DFT results

Task: estimate the SevenNet-0 (machine-learned potential) result for CdCu2SiO2Te2 (C2, monoclinic).
Answer: lowest optical phonon at the zone centre (negative if imaginary) -36.53 cm⁻¹

Task: estimate the HSE06 result for Sn2Cd3Se2Te3 (C2/m, monoclinic).
Answer: formation energy -0.41 eV per atom

Task: estimate the PET-OMAD-S (machine-learned potential) result for Ta8V (I4/mmm, tetragonal).
Answer: shear modulus (Hill average) 28.32 GPa, Young's modulus (Hill average) 80.63 GPa, elastic constant C11 212.7 GPa, elastic constant C12 155.8 GPa, elastic constant C13 156.7 GPa and elastic constant C33 214.9 GPa

Q: What does PBEsol give for CoFeLa2O6 (R-3, rhombohedral)?
A: The net magnetic moment is 0.50 μB per atom.